DFT results

- TiIrO4, (110) film, about 9 Å thick ({100} on the underlying tetragonal axes): r2SCAN meta-GGA calculated band gap 0.0 eV
- YMoN3 (Ama2): HSE06 hybrid DFT calculated band gap 2.0 eV
- thoreaulite (Ta₂SnO₆): PBEsol0+SOC calculated band gap 3.7 eV
- rhombohedral RbAgF₂ (R3̄m): TASK calculated band gap 4.4 eV
- TiV2, (10-10) film, about 13 Å thick, with Ta for the outermost V: HSEsol calculated band gap 0.0 eV
- Ti2Ru3Ni2Al3 (P4mm), (110) surface, 6.4 Å film: HSE06 hybrid DFT calculated band gap 0.0 eV
- tetragonal Mn₄CuAl₅ (110) surface (P4/mmm), 5.8 Å film: HSE06 hybrid DFT calculated band gap 0.0 eV
- monoclinic CoNi₂Sn₄ (C2/m): HSEsol+SOC calculated band gap 0.0 eV